DFT results

Crystal & Case & Method & Remark & Result \\
\hline
vacuum-separated HfO2 (101) slab containing 2 cation planes and constructed from the tetragonal structure (space group P42/nmc) & indexed with a = 3.6 Å, b = 3.6 Å, c = 5.2 Å, 4 × (O → 2 F) per 45 Å² surface cell on each side & one-shot HSE06 on r2SCAN+rVV10 orbitals and geometries & not checked against measurements; the film left that phase as it relaxed, and what it became depends on the search; the phase may yet survive in DFT & excess energy normalised to surface area, averaged over both sides, taking the crystal and free HF and H2O at 0 K as zero -1.160 J m-2; E − E_ref (ref.: bulk monoclinic P21/c with isolated HF and H2O at 0 K) -653.8 meV per cation; ΔE per O → 2 F exchange vs. the bare slab (HF in, H2O out, negative if favorable) -1.605 eV \\
slab model of the orthorhombic Pca21 ZrO2 (011) surface (free-standing, 8 cation layers) & c as the polar axis, O exchanged for F on the negative surface and F⁻ adsorbed on the positive surface, 1 of each per 1×2 cell of area 76 Å² & LDA on r2SCAN+rVV10 geometries & not checked against measurements; includes the effect of the field from its faces' net charge; it may have no barrier to the lower form; only metastable & excess energy normalised to surface area, averaged over both sides, taking the crystal and free HF and H2O at 0 K as zero 1.398 J m-2; E − E_ref (ref.: bulk monoclinic P21/c with isolated HF and H2O at 0 K) 452.8 meV per cation \\